We ran SCAN on Sc2TeSe (P-6m2, hexagonal) and found that its calculated band-gap energy is 0.0 eV.
When the indium aluminum phosphide InAl2P3 (Imm2, orthorhombic) is calculated with DD-RSH-CAM, the calculated band-gap energy is 2.3 eV.